Calculated properties

K2H2TeO5 [P-1] was studied in r2SCAN, where its optical dielectric constant calculated with r2SCAN equals 2.46.
Within r2SCAN, PbHfO4 [Cmmm] is found to have an optical dielectric constant calculated with r2SCAN of 5.11.
Within r2SCAN, KB3Cl3 [R-3] is found to have an optical dielectric constant calculated with r2SCAN of 2.49.
Within r2SCAN, calcium magnesium chloride (CaMg2Cl6) [P-31m] is found to have an optical dielectric constant calculated with r2SCAN of 2.72.